Sc$_6$Zn$_2$O in Fm$\bar{3}$m, on the lattice of Mg2Sc6O / HSEsol / density of electronic states g(E) within roughly 0.2 eV on either side of the Fermi level: 0.775 states/eV per atom
SnGe6Pb in R3m / LDA / density of electronic states g(E) within roughly 0.2 eV on either side of the Fermi level: 0.216 states/eV per atom
PdCoP in P4/nmm / r²SCAN / density of electronic states g(E) within roughly 0.2 eV on either side of the Fermi level: 0.251 states/eV per atom / ħω_p (directional average): 2.527 eV / bare in-plane plasma frequency ω$_p$,ab: 2.504 eV / ħω_p,c: 2.571 eV / ρ × λ (directional average): 33.00 10⁻¹⁶ Ω m² / basal-plane ρλ: 32.71 10⁻¹⁶ Ω m²
NbTaGe in Fmmm, +2% uniaxial strain along [001] / WC / density of electronic states g(E) within roughly 0.2 eV on either side of the Fermi level: 0.693 states/eV per atom